Computed values

| crystal | space group | theory | remark | DOS within ~0.4 eV of EF [states/eV per atom] | PdCuAu6–PdCuAg6 mixing energy (I4/mmm endmembers as reference) [meV atom⁻¹] |
|---|---|---|---|---|---|
| PdCuAg3Au3 | C2 | PBEsol | doubtful: it relaxed to a cell whose proportions differ from the given one's by over 8% | 0.326 | -34.15 |